Q: What does MACE-MPA-0 (machine-learned potential) give for RhCrZr2 in Cmmm?
A: The modulus of rigidity (Hill average) is 45.95 GPa, the VRH Young's modulus is 122.7 GPa, the Poisson's ratio (Voigt–Reuss–Hill average) is 0.335, the speed of sound (longitudinal, polycrystalline) is 4.802 km/s, the transverse elastic wave velocity in the polycrystal is 2.394 km/s and the Debye temperature from elastic constants is 308.2 K.

Q: What does HSE06 hybrid DFT give for FeCo2S4 in C2/m (remark: doubtful: the cell isn't fully relaxed)?
A: The magnetic moment per atom is 0.57 Bohr magnetons per atom.

Q: What does rev-vdW-DF2 give for Ag2CaC2O6 in P-3 (remark: doubtful)?
A: The hole effective mass (harmonic mean over directions) is 2.220 m_0.

Task: estimate the PBEsol+U result for Mo2PbAg2O8 in R-3m.
Answer: calculated minimum direct band gap 2.409 eV